First-principles data

C₁₄H₈Cl₄K₂O₅ in C2/c, monoclinic / r2SCAN+rVV10 / energy above the hull (EAH) 253 meV/atom / atomisation energy per atom 5.03 eV atom⁻¹ / volumetric mass density 1.90 g/cm^3